Calculated properties

transition-state theory on ωB97M-V//r²SCAN+rVV10 run on amorphous SiO2 with 4.1 OH per 100 Å² of surface, reaction O-H* + Ru(EtCp)2 → O-Ru(EtCp)* + EtCpH (Ru(EtCp)2 = bis(ethylcyclopentadienyl)ruthenium) at a full inhibitor layer of 2,2,6,6-tetramethyl-3,5-heptanedione (enol) (bound by Hthd + OH* → C11H19O2* + H2O; 1.4 per nm²), less one molecule per cell,, 1.45 nm² slab cell, gas phase at 10 Pa (remark: not checked against measurements; one patch of a glass that a learned potential made; the product can fall back, so it assumes a further step that takes 1 s; the slab has a lower form; with estimated vibrations) finished: log10 of the net rate per site in s⁻¹ at 250 °C, ignoring competing reactions = -12.4, log10 of the net rate per site in s⁻¹ at 350 °C, ignoring competing reactions = -10.0